Simulation summary

Calculations on 4H-PbI2 (P63mc) with r2SCAN+D3(BJ) yield an average electron effective mass of 0.36 m_0.
With DFT (PBEsol), we obtain for the (11-20) ZnCdSSe surface (R3m) (8.0 Å film) a surface formation energy of 0.28 J/m^2.
Calculations on Co_Ru in LiRuF6 (lithium ruthenium fluoride) (R-3) (1 in 4) with PBE+U yield a total magnetic moment per cell of 13 Bohr magnetons and a maximum local spin moment of 3.156 Bohr magnetons.
With DFT (PBE), we obtain for Hf5Al2C3 (hafnium aluminum carbide) (R-3m) a heat of formation of -0.81 eV per atom.
With DFT (PBE), we obtain for a free-standing 2D crystal of HfVSe4 (hafnium vanadium selenide) (C2/m) (1 layer) a magnetic moment of 0.19 μB/atom.
With PET-MAD-S 1.6+D3(BJ) (machine-learned potential), we obtain for InAl2Sb3 (indium aluminum antimonide) (P3m1) a heat of formation of -0.21 eV per atom.
Calculations on S (P3121) with PBE+D3(BJ) yield a calculated density of 2.234 g cm⁻³, an average distance from each atom to its closest neighbor of 2.077 Å, a lattice constant a of 4.326 Å, a unit-cell parameter c of 4.410 Å and a mean nearest-neighbour (NN) distance of sulfur for a coordination number of 2 of 2.077 Å. Experimentally, S (rhombic α, Fddd) has a density of 2.07 g/cm³ (293 K).
With DFT (PBEsol), we obtain for InScSi2O7 (C2) a heat of formation of -2.81 eV per atom.
Calculations on Bi_W in a sheet of WTe2 (tungsten telluride) (under -0.75% of biaxial strain in its plane, 14.3% Bi) with DFT (PBE) (remark: doubtful: the moment doesn't fit the electron count, so bands are partly filled on this k-mesh) yield a total magnetic moment per cell of 0.555 Bohr magnetons and a maximum local spin moment of 0.029 Bohr magnetons.
Calculations on Ge_In in InGaZnO4 (indium gallium zinc oxide) (R3m) (1 in 4) with DFT (PBEsol) yield a lattice constant a of 3.291 Å, a unit-cell parameter c of 25.84 Å, a ⟨d⟩ from the doped site to its 6 NNs of 1.982 Å and a ΔV/V (per-atom volumes) of -1.406 %.
With DFT-LDA, we obtain for KNi2In9 intermetallic (P6/mmm) an electronic density of states near the Fermi level (within about 0.4 eV) of 0.332 states/eV per atom.
Calculations on a neutral Al interstitial in Al5PAs3Sb (P1) (30-atom cell, from the pure elements) with r2SCAN meta-GGA yield a ΔEf of 3.48 eV.
Calculations on beta-Ge3N4 (P63/m) with AM05 yield a calculated lowest direct bandgap of 2.039 eV.
With DFT (PBEsol), we obtain for V_S⁰ in Pb4SSe3 (Pmmm) (32-atom cell, from the pure elements) a ΔEf of 2.16 eV.
Calculations on the (110) K6Cl5Br surface (P2/m) (7.9 Å film) with HSE06 hybrid DFT yield a calculated lowest direct bandgap of 4.524 eV.
Calculations on Ni2GeSi (P21/m) with DFT (PBEsol) yield a heat of formation of -0.48 eV per atom.
With DFT (PBE), we obtain for Te_As (next to 4 Ga) in Ga2AlAs3 (gallium aluminum arsenide) (P3m1) (1 in 12) (remark: doubtful) a substitution energy of 0.76 eV.
With PET-OMat-S (machine-learned potential), we obtain for the (100) surface of GeSiO4 (Pmn21) (8.4 Å film) a surface formation energy of 1.95 J/m^2.
With DFT (PBE), we obtain for Si_In (next to 3 As and 1 P) in GaIn2PAs2 (P3m1) (1 in 8) a lattice constant a of 4.203 Å, a unit-cell parameter c of 10.27 Å, a ⟨d⟩ from the doped site to its 4 NNs of 2.400 Å and a ΔV/V (per-atom volumes) of -1.722 %.
With DFT (PBE), we obtain for MgCd2O3 (magnesium cadmium oxide) (Cm) (remark: doubtful: it includes the strain energy of another functional's geometry) a heat of formation of -1.42 eV per atom.
With LDA (VWN), we obtain for the (110) ZB GaAs surface (8.0 Å film) (remark: doubtful: it includes the strain energy of another functional's geometry) a surface formation energy of 0.78 J/m^2. In experiments on it, the surface energy is 0.86 J/m² (zinc-blende, (110) face).
With DFT-LDA, we obtain for a (0001) slab of Rb3Bi intermetallic (P63/mmc) (11.6 Å film) (remark: doubtful: it includes the strain energy of another functional's geometry) a surface formation energy of 0.22 J/m^2.
With DFT (PBE), we obtain for N_O in MgZnO2 (magnesium zinc oxide) (R-3m) (1 in 14) a total magnetic moment per cell of 1 Bohr magnetons and a maximum local spin moment of 0.323 Bohr magnetons.
Calculations on Mn_Cd (next to 4 S) in Cd4S3Se (Pmm2) (1 in 16) with r2SCAN meta-GGA yield a substitution energy of -0.56 eV.